According to PBE+D3(BJ), Fe on the Mo site (Fe(Mo)) (site 1 of 4) in Mo4S5Se3 (space group #156) (on 1 of 12 sublattice sites) has a cell spin magnetic moment of 1.998 Bohr magnetons and a maximum local spin moment of 1.310 Bohr magnetons.
At the PBEsol level, B on the Si site (B(Si)) (next to 4 N) in N-melilite La2Si3N4O3 (B doping level: 8.33%) shows a cell spin magnetic moment of 0.999 Bohr magnetons and a maximum local spin moment of 0.142 Bohr magnetons.
According to r²SCAN, Se on the Br site (Se(Br)) in P-AuBr ((001)-oriented, in-plane biaxial strain of +1.2%, 1 of 16 sites doped) has a cell spin magnetic moment of 0.938 Bohr magnetons and a maximum local spin moment of 0.375 Bohr magnetons.
According to PBE+D3(BJ), Al on the Pt site (Al(Pt)) (next to 6 Se) in PtSSe (space group #156) (on 1 of 8 sublattice sites) (remark: doubtful) has a cell spin magnetic moment of 0.306 Bohr magnetons and a maximum local spin moment of 0.012 Bohr magnetons.
At the r²SCAN level, a neutral vacancy on the Ge sublattice (V(Ge)) (site 2 of 5) in Ge5Si3 (space group #156) (32-atom simulation cell) (remark: doubtful: the moment doesn't fit the electron count, so bands are partly filled on this k-mesh) shows a cell spin magnetic moment of 0.551 Bohr magnetons and a maximum local spin moment of 0.032 Bohr magnetons.
At the PBE level, a neutral vacancy on the Mg sublattice (V(Mg)) (site 2 of 2) in Mg4GeSiO8 (space group #156) (28-atom simulation cell) shows a cell spin magnetic moment of 2 Bohr magnetons and a maximum local spin moment of 0.359 Bohr magnetons.
At the PBEsol level, Sr on the Y site (Sr(Y)) in tetragonal YOCl (on 1 of 8 sublattice sites) (remark: doubtful) shows a cell spin magnetic moment of 0.000 Bohr magnetons and a maximum local spin moment of 0.000 Bohr magnetons.
At the PW91 level, a neutral vacancy on the Mn sublattice (V(Mn)) in Al2MnO4 spinel (space group #227) (56-atom simulation cell) (remark: doubtful: the moment doesn't fit the electron count, so bands are partly filled on this k-mesh) shows a cell spin magnetic moment of 5.163 Bohr magnetons and a maximum local spin moment of 4.343 Bohr magnetons.